Simulation summary

CsCdP [Cmcm, no. 63] by DFT (r2SCAN) -> net magnetization 0.0 μ_B/atom
Cs2LiCuTeSe [P4/nmm, no. 129] by r2SCAN+rVV10 -> net magnetization 0.0 μ_B/atom
CuNi14CoTh16N32 [I4] by DFT (r2SCAN) (remark: the magnetic order is undecided) -> net magnetization 0.0 μ_B/atom
Na4Pt4Cu3Ag [C2/m, no. 12] by DFT (r2SCAN) -> net magnetization 0.0 μ_B/atom
hexagonal Laves phase MgIr2 by DFT (r2SCAN) -> net magnetization 0.0 μ_B/atom
Ca2MnIr2 [Immm] by DFT (r2SCAN) -> net magnetization 0.0 μ_B/atom
YHfN2 [P63/mmc] by DFT (r2SCAN) (remark: the magnetic order is undecided) -> net magnetization 0.0 μ_B/atom
Sr2Mg12Mn4Rh9Pd8 [R3m, no. 160] by r2SCAN+rVV10 -> net magnetization 0.0 μ_B/atom
MgSn3O7 [P-1, no. 2] by hybrid DFT (HSE06) -> net magnetization 0.0 μ_B/atom
Y6ScMg22 [R3m] by DFT (r2SCAN) -> net magnetization 0.0 μ_B/atom
Ti2Ge [P-62m, no. 189] by DFT (r2SCAN) -> net magnetization 0.0 μ_B/atom
Bi3Ga5O12 [Ia-3d] by r2SCAN+rVV10 -> net magnetization 0.0 μ_B/atom